Computed values

NdScNpO6 (space group #163) by DFT-r2SCAN (remark: 4f levels left out) → DFT+SOC formation energy -3.500 eV per atom
Rb4Sm3PuS8 (space group #166) by r²SCAN+rVV10 (remark: 4f levels left out) → DFT+SOC formation energy -2.099 eV per atom
Li2UBr6 (space group #163) by r²SCAN+rVV10 → DFT+SOC formation energy -1.672 eV per atom
RbBi2 (space group #227) by r²SCAN+rVV10 → DFT+SOC formation energy -0.408 eV per atom
Sr3Sm2PuN6 (space group #12) by DFT-r2SCAN (remark: 4f levels left out) → DFT+SOC formation energy -1.309 eV per atom
CePdPb (space group #189) by DFT-r2SCAN → DFT+SOC formation energy -0.792 eV per atom, DOS at E_F with SOC 0.40 per eV per atom